DFT results

formula, system, theory, remark, result
"bare θ-TaN(0001), ending in Ta", "surface Ta atom (bonded to H and 3 N; level with the adsorbate-free surface's top heavy atom; one of 3 alike) beside reacted iPrOH (split into C3H7O (on Ta) and H (on Ta)), surface concentration Γ = 1.12 nm⁻²", r2SCAN+rVV10, "the surface is metastable, as it has a lower form; other products may be lower", bond length Ta-H 1.99 Å; shortest bond length Ta-N 2.22 Å; longest bond length Ta-N 2.25 Å
pristine tantalum (110) substrate, "surface Ta atom (bonded to H and 10 Ta; level with the adsorbate-free surface's top heavy atom; one of 2 alike) beside reacted MgCp2 (split into C10H8Mg (on Ta) and 2 × H (on Ta)), surface concentration Γ = 0.81 nm⁻²", r2SCAN+rVV10, other products may be lower, bond length Ta-H 1.93 Å; shortest bond length Ta-Ta 2.78 Å; longest bond length Ta-Ta 3.30 Å